tetragonal Mg$_2$HfIn in P4/mmm was studied in LDA, where its calculated energy band gap equals 0.0 eV.
orthorhombic HfGaZn in Imma was studied in PET-OMat-S (machine-learned potential), where its incompressibility equals 112 GPa.
Within LAK, orthorhombic ordered WIn$_{0.5}$Ga$_{0.5}$O$_4$ in Imm2 is found to have a calculated energy band gap of 0.0 eV.
Fe2GaGe in Fm-3m was studied in PBEsol, where its incompressibility equals 209 GPa.
Within r2SCAN, monoclinic KAlS$_2$ in C2/c (remark: doubtful) is found to have a directionally averaged hole effective mass (harmonic mean) of 2.368 mₑ.
Within PBEsol, monoclinic Ni$_5$Sn in C2/m is found to have an incompressibility of 203 GPa.
Within HSE06, orthorhombic caesium lead bromide (-1.2% uniaxial strain parallel to [100]) is found to have a calculated min. direct gap of 3.841 eV.
L12 Cu3Ag in Pm-3m was studied in r2SCAN, where its volume per atom equals 13 Å³ per atom.